Simulation summary

compound	case	method	remark	result
silicon (100)-(2×1) surface with one OH group and one hydrogen atom per dimer and the groups lined up on one side of the row	band of the C-H stretch of CH2 bonded to C and N (the lower in wavenumber of 2 such; one mode per cell) at the reacting site after the step O-H* + Hf(NEtMe)4 → O-Hf(NEtMe)3* + HNEtMe, slab model with a cell area of 1.2 nm²	DFT-PBEsol	not checked against measurements; the product may have lower forms; rough, from few k-points	IR band intensity per simulation cell (sum over both field directions parallel to the surface) 66 km/mol
NH<sub>2</sub>-functionalized (101) face of α-cristobalite SiO<sub>2</sub> (4.9 groups/nm²)	band of the N-H stretch of NH2 bonded to Hf and Si (the higher in wavenumber of 2 such; one mode per cell) at the reacting site after the step N-H* + HfCl4 → N-HfCl3* + HCl, slab model with a cell area of 1.6 nm²	DFT-PBEsol	not checked against measurements; one of several forms of this termination; the product may have lower forms; rough, from few k-points	IR band intensity per simulation cell (sum over both field directions parallel to the surface) 36 km/mol
otherwise H-terminated Ge(001)-2×1	band of the antisymmetric deformation of GeH3 bonded to Ge (2 modes per cell) at the reacting site before the step GeH3* → GeH* + H2(g) (at the two atoms of one dimer (Ge-GeH3 and Ge-H)), slab model with a cell area of 2.6 nm²	rev-vdW-DF2	not checked against measurements	IR intensity per cell from the dynamic dipole normal to the surface 1.1 km/mol
adsorbate-free β-Si<sub>3</sub>N<sub>4</sub>(0001) surface	band of the rock of CH3 bonded to N (mixed with the rock of CH3 bonded to C; the 3rd highest in wavenumber of 3 such; 3 modes per cell) at the reacting site after the step Hf(NEtMe)4 → Hf(NEtMe)3* + NEtMe*, slab model with a cell area of 1.5 nm²	DFT-PBEsol	not checked against measurements; the product may have lower forms; rough, from few k-points	IR band intensity per simulation cell (sum over both field directions parallel to the surface) 8.4 km/mol
hydroxylated α-Al<sub>2</sub>O<sub>3</sub>(0001) with a bridging OH density of 15.3 nm⁻²	band of the O-H stretch of hydrogen-bonded OH bonded to two Al (the higher in wavenumber of 2 such; one mode per cell) at the reacting site after the step O-H* + Hf(OMe)4 → O-Hf(OMe)3* + MeOH, slab model with a cell area of 1.4 nm²	r²SCAN+rVV10	not checked against measurements; the product may have lower forms	IR intensity per cell from the dynamic dipole normal to the surface 250 km/mol
clean GaN(0001)-2×2 with Ga adatoms	band of the symmetric stretch of H bonded to two Ga (mixed with the antisymmetric stretch of H bonded to two Ga; one mode per cell) at the reacting site after the step H2(g) → H* + H* (at an adatom and the nearest rest atom (bare Ga and bare Ga)), slab model with a cell area of 1.0 nm²	r²SCAN+rVV10	not checked against measurements; the product may have lower forms	IR intensity per cell from the dynamic dipole normal to the surface 0.9 km/mol
H-terminated diamond(111) (one H per surface C atom)	band of the C-H stretch of CH bonded to three C (4 modes per cell) at the reacting site before the step C-H* + SiMe3(NMe2) → C-SiMe3* + HNMe2, slab model with a cell area of 0.9 nm²	r²SCAN+rVV10	not checked against measurements	IR intensity per cell from the dynamic dipole normal to the surface 62 km/mol
4H-SiC(0001) with 1 ML of OH atop the surface Si atoms	band of the bend of OH bonded to Si (the lower in wavenumber of 2 such; 11 modes per cell), slab model with a cell area of 1.0 nm²	r²SCAN+rVV10	not checked against measurements; an idealized termination	IR intensity per cell from the dynamic dipole normal to the surface 0.0 km/mol
GaAs(100)-(2×2), ending in As dimers with one H each	band of the As-H stretch of AsH bonded to As and two Ga (4 modes per cell), slab model with a cell area of 1.3 nm²	r²SCAN+rVV10	not checked against measurements	IR intensity per cell from the dynamic dipole normal to the surface 48 km/mol
hydroxylated m-ZrO<sub>2</sub>(-111) with 2.3 terminal OH, 2.3 bridging OH and 2.3 adsorbed H<sub>2</sub>O per nm²	band of the scissor of OH2 bonded to Zr (3 modes per cell), slab model with a cell area of 1.3 nm²	r²SCAN+rVV10	not checked against measurements	IR intensity per cell from the dynamic dipole normal to the surface 11 km/mol
clean AlAs(110)	band of the skeletal bend at C bonded to As and three C (mixed with the rock of CH3 bonded to C; the 3rd highest in wavenumber of 3 such; 2 modes per cell) at the reacting site after the step AsH2C(CH3)3(g) → AsHC(CH3)3* + H* (at two bonded surface atoms (bare Al and bare As)), slab model with a cell area of 1.4 nm²	r²SCAN+rVV10	not checked against measurements; the product may have lower forms	IR intensity per cell from the dynamic dipole normal to the surface 0.3 km/mol